* In2Al4AsPSb4 (Cm): hybrid DFT (HSE06) InAl2PSb2–InAl2AsSb2 mixing energy (P3m1 endmembers as reference) -0.309 meV atom⁻¹